Simulation summary

Calculations on Ca4AgTe5 [P3m1] with r2SCAN meta-GGA yield a heat of formation of -1.5 eV atom⁻¹.
With r2SCAN+rVV10, we obtain for the (011) surface plane of orthorhombic CsThCuPo3 [#63] a surface energy per unit area of 0.4 J m-2.
Calculations on orthorhombic TiFeGe [#62] (no spin) with r2SCAN meta-GGA yield a volume of 14 Å³ per atom.
With r2SCAN+rVV10, we obtain for Tb3AlBr3 [Pm-3m] a volume of 28 Å³ per atom.
Calculations on monoclinic K2Sc6Se6S3 [#10] with r2SCAN meta-GGA yield a volume of 23 Å³ per atom.
With r2SCAN meta-GGA, we obtain for rhombohedral La3Y2Hf5N10 [#166] a rigidity modulus of 139 GPa and an elastic modulus of 339 GPa.
With r2SCAN+rVV10, we obtain for trigonal Ba2H3(BH4) [#156] a rigidity modulus of 21 GPa and an elastic modulus of 52 GPa.
Calculations on cubic Tl2Ru2O7 [#227] with r2SCAN meta-GGA yield a rigidity modulus of 81 GPa and an elastic modulus of 210 GPa.
Calculations on the (101) surface plane of orthorhombic ScNiSi [#62] (no spin) with r2SCAN meta-GGA yield a surface energy per unit area of 1.5 J m-2.
With r2SCAN meta-GGA, we obtain for rhombohedral Ra3Ge2Po6 [#167] a bulk modulus of 17 GPa.
Calculations on CsSc3RuRhSn [I4/mmm] with r2SCAN meta-GGA yield a density of 5.58 g/cm^3, an E_compound − E_competing phases of 72 meV per atom, a crystal binding energy relative to isolated atoms of 4.60 eV atom⁻¹ and a density of states at the Fermi energy of 0.29 per eV per atom.
With r2SCAN meta-GGA, we obtain for Mg5Hf3N2 [P-3m1] a volume of 18 Å³ per atom.